GGA-PBEsol gives Sr2Pt4GaAl3 (P-4m2) a density of states within about 0.4 eV of the Fermi level of 0.491 states/eV per atom.